When the point defect Rh_Ga in indium gallium zinc oxide (InGaZnO4) (P2/m) (ordered cation arrangement, net magnetization 2 μB (q = 0), 1 μB (q = -1)) is calculated with HISS (remark: this method missed its lab check), the (0/1-) CTL above the VBM is 3.32 eV and the (0/1-) CTL below the CBM is 0.72 eV.